First-principles data

revTPSS run on Ga2AlP3 (Cc) (remark: doubtful: it includes the strain energy of another functional's geometry) finished: ΔEf = -0.4 eV atom⁻¹
DFT-LDA run on defect chalcopyrite zinc selenogallate, +3% biaxial strain in the (001) plane finished: average electron effective mass = 0.13 m0